Computed values

orthorhombic LaMgTiN3 (lanthanum magnesium titanium nitride) in Imm2, #44 | DFT-r2SCAN | enthalpy of formation: -1.50 eV/atom
monoclinic LaHfSbO5 in P21/c, #14 | r2SCAN+rVV10 | enthalpy of formation: -3.12 eV/atom
monoclinic Sr2Nb2O5 (strontium niobium oxide) in P21, #4 | DFT-r2SCAN | enthalpy of formation: -2.82 eV/atom
rhombohedral Tl3LuCd4Zn6Mn2Sc2S18 in R-3m, #166 | DFT-r2SCAN | modulus of rigidity (G): 26 GPa | elastic modulus (E): 68 GPa
monoclinic Al2NbWO4Cl8 in C2/m, #12 | r2SCAN+U+rVV10 | density: 3.73 g/cc | formation energy ΔEcp relative to the most competing phases: 102 meV per atom
rhombohedral Sn3Sb2Te6 in R-3m, #166 | r2SCAN+rVV10 | compression modulus: 37 GPa
monoclinic Ba4Lu2O4(O2)3 in P2/c, #13 | DFT-r2SCAN | density: 6.73 g/cc | formation energy ΔEcp relative to the most competing phases: 113 meV per atom | cohesive energy Ec: 5.45 eV/atom
orthorhombic WB2 (tungsten boride) in Pnma, #62 | DFT-r2SCAN | modulus of rigidity (G): 217.2 GPa | elastic modulus (E): 521 GPa
tetragonal intermetallic Ti9Mo3Al4 in P4/mmm, #123 | DFT-r2SCAN | compression modulus: 140 GPa
Sr2N2S in I41/amd | DFT-r2SCAN | maximal altermagnetic spin-splitting energy: 0.30 eV | mean altermagnetic band splitting: 0.063 eV | energy by which the lowest altermagnetic ordering is favored over its best non-AM competitor: 49.5 meV per magnetic atom
monoclinic BiMnO2F in Cc, #9 | DFT-HSE06 | calculated band gap: 3.10 eV
monoclinic Ir6Ge (iridium germanide) in P21/m, #11 | DFT-r2SCAN | enthalpy of formation: -0.06 eV/atom
Ba2Y2S5 in P21/m | PET-MAD, harmonic, on a structure that the potential relaxed and DFT didn't | lowest Γ-point optical phonon frequency from a machine-learned potential (negative if imaginary): 42 cm⁻¹ | ω_max(Γ) (MLIP, no LO-TO splitting): 319 cm⁻¹ | lowest phonon frequency at cell-doubling wavevectors from a machine-learning potential (negative if imaginary): 20 cm⁻¹ | largest imaginary phonon frequency from a machine-learning potential (given as negative, 0 if none): 0 cm⁻¹ | MLIP maximum phonon frequency: 331 cm⁻¹ | average vibrational frequency calculated with a machine-learned force field: 166 cm⁻¹
orthorhombic intermetallic Y2Rh3AuHg2 in Pmmm, #47 | a learned potential, at 300 K with vibrations, on a structure that the potential relaxed and DFT didn't | volume at 300 K from a machine-learned potential including vibrational effects: 18.09 Å3/atom
tetragonal ThFe2GeC in P4mm, #99 | PBEsol+DMFT at 600 K with a fixed double counting, paramagnetic | PM-state E_gap (DMFT): 0.0 eV | ratio of the DMFT effective mass to the band mass: 1.70 | coefficient of the T-linear electronic heat capacity per formula unit in DMFT: 13.6 mJ/(mol K²) | maximum DMFT instantaneous local moment √⟨m_z²⟩: 1.98 μ_B | max. long-lived local moment mz (DMFT, PM phase): 0.70 μ_B
rhombohedral NaCu3Te2 (sodium copper telluride) in R3m, #160, (10-14) surface plane | r2SCAN+rVV10 | surface formation energy: 0.43 J/m^2
triclinic Pd2Au2MoTe5 (palladium gold molybdenum telluride) in P-1, #2 | r2SCAN+rVV10 | highest magnetic moment on any atom: 0.67 μ_B | μ_0M_s: 0.00 T | magnitude of the spin polarisation P at the Fermi energy: 0.00 % | energy gain of the FM state over the most stable alternative spin configuration: -9 meV per magnetic atom
monoclinic Cu3AlAs2 (copper aluminum arsenide) in Cm, #8 | r2SCAN+rVV10 | total magnetic moment per atom: 0.00 μB per atom
orthorhombic BiSc2F3 (bismuth scandium fluoride) in Cmcm, #63 | r2SCAN+rVV10 | enthalpy of formation: -2.99 eV/atom
In2WO3 in Cmcm | DFT-r2SCAN | enthalpy of formation: -1.48 eV/atom
tetragonal intermetallic YMgFe2 in P4/nmm, #129 | DFT-r2SCAN (remark: the magnetic order is undecided) | highest magnetic moment on any atom: 2.83 μ_B | μ_0M_s: 0.77 T | magnitude of the spin polarisation P at the Fermi energy: 28 % | energy gain of the FM state over the most stable alternative spin configuration: 0.0 meV per magnetic atom
Cs9Au7Sn2 in P-42m | DFT-HSE06 | calculated lowest direct bandgap: 0.98 eV | calculated fundamental gap including spin–orbit effects: 0.35 eV
monoclinic MgTi2V2N5 (magnesium titanium vanadium nitride) in C2/m, #12 | DFT-r2SCAN | total magnetic moment per atom: 0.00 μB per atom
NiPd2F6 in Pnnm | r2SCAN+U | cell volume per atom: 13.1 Å3/atom